Computed values

According to LAK + Landauer transport, Ti at the Σ9 (114)[1-10] symmetric tilt grain boundary in bcc Mo (substituting for Mo, 2.37 solute atoms per nm²) (remark: the same calculation in r2SCAN missed its lab check on pure metals' clean boundaries; may not be converged) has a specific resistance added to the clean boundary's of -0.029 fΩ m², a specific resistance of 0.930 fΩ m², a mean electron reflection probability of 52.4 % and a Landauer conductance per area of 0.5636 ×10¹⁵ S/m².